optB88-vdW//rev-vdW-DF2 run on dissociation of adsorbed H2O2 into adsorbed OOH and H on Mo(110) with 1.7 preadsorbed ethylbenzene molecules per nm², 1.75 nm² cell, PhEt: ethylbenzene (remark: the same calculation in rev-vdW-DF2 missed its lab check on clean surfaces' barriers; the search may have missed a lower arrangement of the layer; only an estimate, as no saddle converged; a reactant or product has no intact minimum) finished: saddle-point energy with respect to the gaseous reactant = -0.69 eV